First-principles data

Crystal  Space group  Case  Theory  Remark  eQV_zz/h at the ¹⁷O nucleus [MHz]  Voronoi spin population of the atom [electrons]
HfO2  Pca2_1  H_i–Mg_Hf pair, charge 0, spin 1/2, about C1 symmetry, nucleus: O with 3 Hf at 2.05 to 2.15 Å, 2.76 Å from the atom with the most spin  r2SCAN on HSE06 geometries  this charge is never the stable one; the electron may be partly the host's own  2.18  0.026